Calculated properties

When the 12 O atoms (those within 4 Å of the defect) at interstitial H (charge -1; as H on metal; nearest metals Zn at 1.7 Å, Ga at 1.7 Å, Zn at 2.5 Å, Zn at 2.9 Å and Zn at 3.1 Å) in amorphous phase of In-Ga-Zn-O with 1:3:6 cation stoichiometry is calculated with DFT (r2SCAN) (remark: not checked against measurements; a learned potential made the glass; usually not the lowest form at this charge; without the cell's charged background, about 0.2 eV higher per unit of positive charge), the mean initial-state O 1s core-level shift (CLS) in binding energy vs. the same atoms without the defect is -0.22 eV.

When the 11 non-hydroxyl O atoms (those within 4 Å of the defect) at interstitial H (charge -1; as a hydroxyl; nearest metals Ga at 2.3 Å, Zn at 2.4 Å, In at 3.0 Å, Ga at 3.1 Å and In at 3.1 Å) in amorphous phase of In-Ga-Zn-O with 1:1:2 cation stoichiometry is calculated with DFT (r2SCAN) (remark: not checked against measurements; a learned potential made the glass; it may ionize in a larger cell; metals trap two of the electrons, and in HSE06 such forms are almost never as stable as charge +1; without the cell's charged background, about 0.2 eV higher per unit of positive charge), the mean initial-state O 1s core-level shift (CLS) in binding energy vs. the same atoms without the defect is -0.17 eV.

When the 12 O atoms (those within 4 Å of the defect) at an O vacancy (charge 0; the missing O was bonded to 2 In and 1 Zn; nearest metals In at 2.0 Å, Zn at 2.3 Å, In at 2.6 Å, Zn at 2.6 Å and In at 3.0 Å) in amorphous phase of In-Ga-Zn-O with 2:1:3 cation stoichiometry is calculated with DFT (r2SCAN) (remark: not checked against measurements; a learned potential made the glass; it may ionize in a larger cell), the mean initial-state O 1s core-level shift (CLS) in binding energy vs. the same atoms without the defect is 0.10 eV.

When the 11 non-hydroxyl O atoms (those within 4 Å of the defect) at interstitial H (charge -1; as a hydroxyl; nearest metals In at 2.5 Å, In at 2.7 Å, In at 2.9 Å, In at 2.9 Å and In at 3.1 Å) in am-In<sub>2</sub>O<sub>3</sub> is calculated with DFT (r2SCAN) (remark: not checked against measurements; a learned potential made the glass; the structure isn't a minimum in HSE06; it may ionize in a larger cell; metals trap two of the electrons, and in HSE06 such forms are almost never as stable as charge +1; without the cell's charged background, about 0.2 eV higher per unit of positive charge), the mean initial-state O 1s core-level shift (CLS) in binding energy vs. the same atoms without the defect is -0.13 eV.